A surface Hf atom (bonded to 5 O and N, and to O of the adsorbate; 1.1 Å below the adsorbate-free surface's top heavy atom) beside intact adsorbed O3 on aminated monoclinic HfO2(001), with 3.8 bridging NH2 and 3.8 bridging OH per nm² (coverage 0.95 per nm²) was studied in HSE06 ΔSCF on r2SCAN+rVV10 geometries (remark: its lab check passed, but had no case like this; the surface is metastable, as it has a lower form; its calibration, in a metal, may not carry over; at best metastable, as a reacted form is lower; a bond of the surface opens; less sure for a transition metal in a compound), where its core-level Hf 4f7/2 binding energy (from the vacuum level of the adsorbate-free surface, calibrated to one measured line) equals 20.55 eV.